Computed values

Task: estimate the PBEsol result for NbGe2 (Cmcm) (remark: doubtful: it includes the strain energy of another functional's geometry).
Answer: energy relative to the Fddd phase 135.5 meV atom⁻¹